compound	symmetry	method	calculated density [g/cm³]	ΔE vs. competing phases [meV per atom]
Ba2IrTaO6	Fm-3m	PBEsol	9.44	18